Calculated properties

DD-PBE0 on HSE06 geometries run on 4H-SiC (space group P63mc), hydrogen interstitial next to a titanium dopant on a silicon site, 4H polytype, charge 0, spin 1/2, on the quasi-cubic site of Si, about Cs symmetry, nucleus: H with 1 C at 1.12 Å and 1 Ti at 1.78 Å, part of the defect, 1.78 Å from the atom with the most spin (remark: this charge is never the stable one) finished: ¹H isotropic hyperfine coupling constant = 4.50 MHz, ¹H anisotropic hyperfine constant b (A∥ = a + 2b) = 14.5 MHz, net unpaired spin inside the atomic Voronoi polyhedron = 0.053 electrons
hybrid DFT (HSE06) run on monoclinic ZrO2 (space group P21/c), hydrogen interstitial next to a silicon dopant on a zirconium site, charge 0, spin 1/2, about C1 symmetry, nucleus: H with 1 O at 1.00 Å, part of the defect, 1.93 Å from the atom with the most spin (remark: this charge is never the stable one) finished: ¹H isotropic hyperfine coupling constant = -5.45 MHz, ¹H anisotropic hyperfine constant b (A∥ = a + 2b) = 36.1 MHz, net unpaired spin inside the atomic Voronoi polyhedron = 0.226 electrons, PAW-sphere s spin population of the atom = 0.001 electrons, p contribution to the site's PAW-sphere spin magnetisation = 0.021 electrons
PBEsol on HSE06 geometries run on w-AlN, hydrogen interstitial next to a scandium dopant on an aluminum site, charge 0, spin 1/2, about Cs symmetry, nucleus: H with 2 Al at 2.01 Å, 1 Sc at 2.03 Å and 3 N at 2.09 to 2.15 Å, part of the defect and with the most spin (remark: this charge is never the stable one) finished: ¹H isotropic hyperfine coupling constant = 922 MHz, ¹H anisotropic hyperfine constant b (A∥ = a + 2b) = 2.03 MHz, net unpaired spin inside the atomic Voronoi polyhedron = 0.462 electrons